Calculated properties

Crystal & Space group & System & Functional & Ca magnetic moment [μB] & Ω$_{rel}$ [Å^3] & Shortest calcium-aluminum distance [Å] \\
\hline
Al & Fm-3m & substitutional Ca impurity & r²SCAN & 0 & 17.6 & 2.94 \\